Calculated properties

triclinic BiF₈H₂Na (space group No. 2) | r²SCAN+rVV10 shifted to the HSE06 gap | n(589 nm) at 40° from the a axis: 1.47 | refractive index n for 589 nm light polarised at 34° to the c axis: 1.50 | refractive index for 589 nm light polarised at an angle of 44° to the b-axis: 1.52
monoclinic AmF₇K₃ (space group No. 8) | DFT-r2SCAN | net magnetization: 0.28 T